DFT results

the reaction IrO(chd)* → IrO* + chd* on Ir(100), chd: 1,3-cyclohexadiene / r2SCAN+rVV10//rev-vdW-DF2 (remark: this method puts whole depositions too far uphill) / energy of reaction with all species adsorbed separately: -1.21 eV
CF₃CO* → CF₂CO* + F* on Rh(100) / RPBE//rev-vdW-DF2 (remark: not checked against measurements) / energy of reaction with all species adsorbed separately: 0.16 eV